## germanium-doped wurtzite AlN (6.25% of the cation sites) with 2.08% compensating cation vacancies, unstressed single-domain crystal, disorder represented by a single Al$_{44}$Ge$_{3}$N$_{48}$ quasirandom cell
GGA-PBEsol results
remark: not checked against measurements
elastic constant C$_{11}$: 359 GPa
elastic constant C$_{12}$: 129 GPa
elastic constant C$_{13}$: 103 GPa
elastic constant C$_{33}$: 337 GPa
elastic constant C$_{44}$: 106 GPa